| formula | system | method | remark | result |
|---|---|---|---|---|
| In-Ga-Zn oxide (amorphous, 1:1:4 metal atomic ratio) | O atom (bonded to 1 In, 1 Ga and 1 Zn; 3.95 Å from the defect) at interstitial H (charge -1; as a hydroxyl; nearest metals Zn at 2.4 Å, Ga at 2.6 Å, Zn at 2.6 Å, Ga at 2.7 Å and Zn at 2.8 Å) | LAK on r²SCAN geometries | such values missed their lab check; a learned potential made the glass; the structure isn't a minimum in HSE06; it may ionize in a larger cell; metals trap two of the electrons, and in HSE06 such forms are almost never as stable as charge +1; includes a lasting rearrangement of the glass | nuclear quadrupole coupling constant C_Q of ¹⁷O 3.60 MHz |
| amorphous Ga-Zn-O with Ga:Zn = 2:1 | O atom (bonded to 3 Ga; 2.81 Å from the defect) at an O vacancy (charge 0; the missing O was bonded to 2 Ga and 1 Zn; nearest metals Zn at 1.6 Å, Ga at 1.7 Å, Ga at 2.4 Å, Ga at 3.1 Å and Ga at 3.2 Å) | HSE06 on r²SCAN geometries | such values missed their lab check; a learned potential made the glass | nuclear quadrupole coupling constant C_Q of ¹⁷O 5.96 MHz |
| amorphous InGaZnO4 of low density (4.75 g/cm³) | O atom (bonded to 2 Ga and 1 Zn; 3.60 Å from the defect) at an O vacancy (charge +2; the missing O was bonded to 1 In and 3 Zn; nearest metals Zn at 2.0 Å, Zn at 2.5 Å, In at 2.5 Å, Zn at 2.9 Å and Zn at 3.2 Å) | r²SCAN | such values missed their lab check; a learned potential made the glass | nuclear quadrupole coupling constant C_Q of ¹⁷O 5.02 MHz; quadrupolar asymmetry parameter ηQ 0.74 |
| amorphous In-Zn-O with In:Zn = 5:1 | O atom (neighbours Zn at 1.99 Å (which has 4 O), In at 2.10 Å (5 O), In at 2.20 Å (5 O), In at 2.38 Å (5 O); 3.97 Å from the defect) at an O vacancy (charge +2; the missing O was bonded to 4 In; nearest metals In at 2.2 Å, In at 2.2 Å, In at 2.4 Å, In at 2.4 Å and In at 3.0 Å) | LAK on r²SCAN geometries | such values missed their lab check; a learned potential made the glass | nuclear quadrupole coupling constant C_Q of ¹⁷O -1.71 MHz; quadrupolar asymmetry parameter ηQ 0.06 |
| In-Ga-Zn oxide (amorphous, 2:1:3 metal atomic ratio) | O atom (bonded to 3 In and 1 Zn; to 2 In and 2 Zn without the defect; 3.10 Å from the defect) at interstitial H (charge -1; as H on metal; nearest metals Zn at 1.7 Å, In at 1.9 Å, Zn at 2.9 Å, Zn at 3.4 Å and Ga at 3.5 Å) | HSE06 on r²SCAN geometries | such values missed their lab check; a learned potential made the glass; usually not the lowest form at this charge; includes a lasting rearrangement of the glass | nuclear quadrupole coupling constant C_Q of ¹⁷O 2.28 MHz |
| amorphous Ga-Zn-O with Ga:Zn = 1:5 | O atom (bonded to 1 Ga and 3 Zn; 3.86 Å from the defect) at an O vacancy holding two H (charge 0; as two H on metals; the missing O was bonded to 1 Ga and 3 Zn; nearest metals Zn at 1.6 Å, Ga at 2.0 Å, Zn at 2.2 Å, Zn at 2.3 Å and Ga at 3.3 Å) | HSE06 on r²SCAN geometries | such values missed their lab check; a learned potential made the glass; the sign means little, as η is near 1 | nuclear quadrupole coupling constant C_Q of ¹⁷O -2.74 MHz |
| In-Ga-Zn oxide (amorphous, 3:2:1 metal atomic ratio) | O atom (bonded to 2 In and 1 Zn; to 3 In without the defect; 3.32 Å from the defect) at an O vacancy (charge 0; the missing O was bonded to 4 In; nearest metals In at 1.7 Å, In at 2.1 Å, In at 2.1 Å, In at 2.3 Å and Ga at 3.3 Å) | LAK on r²SCAN geometries | such values missed their lab check; a learned potential made the glass | nuclear quadrupole coupling constant C_Q of ¹⁷O 4.97 MHz |
| amorphous In-Ga-O with In:Ga = 1:5 | O atom (bonded to 3 Ga; 2.48 Å from the defect) at an O vacancy holding one H (charge -1; as H on metal; the missing O was bonded to 1 In and 2 Ga; nearest metals Ga at 1.3 Å, Ga at 1.8 Å, In at 2.4 Å, Ga at 3.1 Å and Ga at 3.6 Å) | HSE06 on r²SCAN geometries | such values missed their lab check; a learned potential made the glass; the structure isn't a minimum in HSE06; it may ionize in a larger cell; metals trap two of the electrons, and in HSE06 such forms are almost never as stable as charge +1 | nuclear quadrupole coupling constant C_Q of ¹⁷O 5.40 MHz |
| In-Ga-Zn oxide (amorphous, 3:1:1 metal atomic ratio) | O atom (bonded to 1 In, 1 Ga and 1 Zn; 2.40 Å from the defect) at an O vacancy holding two H (charge +2; as one H on metal and a hydroxyl; the missing O was bonded to 1 In and 2 Ga; nearest metals Ga at 1.9 Å, Ga at 2.2 Å, In at 2.8 Å, In at 3.4 Å and In at 3.5 Å) | LAK on r²SCAN geometries | such values missed their lab check; a learned potential made the glass | nuclear quadrupole coupling constant C_Q of ¹⁷O 3.48 MHz |
| amorphous Ga-Zn oxide (Ga:Zn = 5:1) | O atom (bonded to 3 Ga at 1.80 to 2.25 Å), defect-free, quenched sample 6 | HSE06 on r²SCAN geometries | such values missed their lab check; a learned potential made the glass | nuclear quadrupole coupling constant C_Q of ¹⁷O 5.17 MHz |
| amorphous In-Zn oxide (In:Zn = 1:5) | O atom (neighbours Zn at 1.90 Å (which has 4 O), Zn at 1.95 Å (4 O), In at 2.06 Å (5 O); 2.81 Å from the defect) at an O vacancy holding two H (charge 0; as two H on metals; the missing O was bonded to 4 Zn; nearest metals Zn at 1.9 Å, Zn at 1.9 Å, Zn at 2.3 Å, Zn at 2.4 Å and Zn at 3.1 Å) | r²SCAN | such values missed their lab check; a learned potential made the glass | nuclear quadrupole coupling constant C_Q of ¹⁷O 2.27 MHz; quadrupolar asymmetry parameter ηQ 0.77 |
| amorphous Ga-Zn-O with Ga:Zn = 1:1 | O atom (bonded to 2 Ga and 1 Zn at 1.83 to 1.97 Å), quenched sample no. 4, free of defects | HSE06 on r²SCAN geometries | such values missed their lab check; a learned potential made the glass | nuclear quadrupole coupling constant C_Q of ¹⁷O 4.90 MHz |
| amorphous In-Ga oxide (In:Ga = 1:1) | O atom (bonded to 2 In and 1 Ga at 1.82 to 2.34 Å), defect-free, quenched sample 6 | r²SCAN | such values missed their lab check; a learned potential made the glass | nuclear quadrupole coupling constant C_Q of ¹⁷O 3.66 MHz; quadrupolar asymmetry parameter ηQ 0.83 |
| amorphous In-Ga-Zn oxide (In:Ga:Zn = 1:4:1) | O atom (bonded to 3 Ga and 1 Zn; 2.50 Å from the defect) at an O vacancy holding one H (charge -1; as H on metal; the missing O was bonded to 2 Ga; nearest metals Ga at 1.9 Å, Ga at 2.3 Å, Zn at 2.6 Å, Ga at 2.9 Å and Zn at 3.0 Å) | HSE06 on r²SCAN geometries | such values missed their lab check; a learned potential made the glass; metals trap two of the electrons, and in HSE06 such forms are almost never as stable as charge +1 | nuclear quadrupole coupling constant C_Q of ¹⁷O 2.02 MHz |
| In-Ga-Zn oxide (amorphous, 1:3:6 metal atomic ratio) | O atom (neighbours Ga at 1.80 Å (which has 4 O), Zn at 1.91 Å (4 O), Zn at 1.92 Å (5 O); 3.78 Å from the defect) at an O vacancy (charge 0; the missing O was bonded to 2 Ga and 1 Zn; nearest metals Ga at 1.0 Å, Ga at 2.0 Å, Zn at 2.4 Å, Zn at 3.1 Å and Zn at 3.6 Å) | LAK on r²SCAN geometries | such values missed their lab check; a learned potential made the glass | nuclear quadrupole coupling constant C_Q of ¹⁷O 4.55 MHz; quadrupolar asymmetry parameter ηQ 0.64 |
| Ga2O3 with an amorphous structure | O atom (bonded to 3 Ga; 2.75 Å from the defect) at an O vacancy holding two H (charge +2; as one H on metal and a hydroxyl; the missing O was bonded to 3 Ga; nearest metals Ga at 1.7 Å, Ga at 2.1 Å, Ga at 2.9 Å, Ga at 3.3 Å and Ga at 3.4 Å) | HSE06 on r²SCAN geometries | such values missed their lab check; a learned potential made the glass | nuclear quadrupole coupling constant C_Q of ¹⁷O 6.42 MHz |
| In-Ga-Zn oxide (amorphous, 2:3:1 metal atomic ratio) | O atom (bonded to 2 In, 1 Ga and 1 Zn at 1.97 to 2.41 Å), quenched sample no. 4, free of defects | r²SCAN | such values missed their lab check; a learned potential made the glass | nuclear quadrupole coupling constant C_Q of ¹⁷O 5.65 MHz; quadrupolar asymmetry parameter ηQ 0.23 |
| In-Ga-Zn oxide (amorphous, 5:1:6 metal atomic ratio) | O atom (bonded to 2 In and 1 Ga; 2.99 Å from the defect) at an O vacancy with one H 3.2 Å away (charge -1; as H on metal; the missing O was bonded to 1 In, 1 Ga and 1 Zn; the metals nearest to the vacant site are In at 1.7 Å, In at 2.0 Å, In at 2.3 Å, Zn at 2.3 Å and Zn at 3.7 Å) | HSE06 on r²SCAN geometries | such values missed their lab check; a learned potential made the glass; the structure isn't a minimum in HSE06; metals trap two of the electrons, and in HSE06 such forms are almost never as stable as charge +1 | nuclear quadrupole coupling constant C_Q of ¹⁷O -4.48 MHz |
| amorphous In-Ga-O with In:Ga = 1:2 | O atom (bonded to 1 In and 2 Ga; 3.01 Å from the defect) at an O vacancy holding two H (charge +2; as one H on metal and a hydroxyl; the missing O was bonded to 2 In and 1 Ga; nearest metals Ga at 1.9 Å, In at 2.7 Å, Ga at 3.0 Å, Ga at 3.2 Å and In at 3.4 Å) | LAK on r²SCAN geometries | such values missed their lab check; a learned potential made the glass | nuclear quadrupole coupling constant C_Q of ¹⁷O 4.78 MHz |
| amorphous Ga-Zn oxide (Ga:Zn = 1:2) | O atom (bonded to 1 Ga and 2 Zn; 3.33 Å from the defect) at an O vacancy holding one H (charge -1; as H on metal; the missing O was bonded to 4 Zn; nearest metals Zn at 1.8 Å, Zn at 1.8 Å, Zn at 2.0 Å, Zn at 2.2 Å and Ga at 3.1 Å) | HSE06 on r²SCAN geometries | such values missed their lab check; a learned potential made the glass; it may ionize in a larger cell; metals trap two of the electrons, and in HSE06 such forms are almost never as stable as charge +1 | nuclear quadrupole coupling constant C_Q of ¹⁷O 3.11 MHz |
| amorphous In-Zn-O with In:Zn = 2:1 | O atom (bonded to 3 In and 1 Zn; to 4 In and 1 Zn without the defect; 4.00 Å from the defect) at an O vacancy holding two H (charge +2; as one H on metal and a hydroxyl; the missing O was bonded to 2 In and 2 Zn; nearest metals Zn at 2.2 Å, In at 2.2 Å, Zn at 2.3 Å, In at 2.6 Å and In at 2.9 Å) | HSE06 on r²SCAN geometries | such values missed their lab check; a learned potential made the glass; includes a lasting rearrangement of the glass | nuclear quadrupole coupling constant C_Q of ¹⁷O -1.70 MHz |
| In-Ga-Zn oxide (amorphous, 4:1:1 metal atomic ratio) | O atom (bonded to 2 In, 1 Ga and 1 Zn; 3.36 Å from the defect) at an O vacancy holding one H (charge +1; as H on metal; the missing O was bonded to 2 In, 1 Ga and 1 Zn; nearest metals Ga at 1.9 Å, In at 2.3 Å, Zn at 2.5 Å, In at 2.7 Å and In at 3.9 Å) | r²SCAN | such values missed their lab check; a learned potential made the glass; the sign means little, as η is near 1 | nuclear quadrupole coupling constant C_Q of ¹⁷O -1.62 MHz; quadrupolar asymmetry parameter ηQ 0.92 |
| amorphous In-Ga oxide (In:Ga = 3:1) | O atom (bonded to 4 In at 2.10 to 2.21 Å), defect-free, quenched sample 8 | r²SCAN | such values missed their lab check; a learned potential made the glass | nuclear quadrupole coupling constant C_Q of ¹⁷O 2.67 MHz; quadrupolar asymmetry parameter ηQ 0.81 |
| In-Ga-Zn oxide (amorphous, 1:2:1 metal atomic ratio) | O atom (bonded to 1 In and 2 Ga; 3.94 Å from the defect) at an O vacancy holding one H (charge -1; as H on metal; the missing O was bonded to 1 In, 1 Ga and 1 Zn; nearest metals Zn at 1.7 Å, Ga at 1.9 Å, In at 2.6 Å, Ga at 3.0 Å and Ga at 3.4 Å) | HSE06 on r²SCAN geometries | such values missed their lab check; a learned potential made the glass; it may ionize in a larger cell; metals trap two of the electrons, and in HSE06 such forms are almost never as stable as charge +1 | nuclear quadrupole coupling constant C_Q of ¹⁷O 5.59 MHz |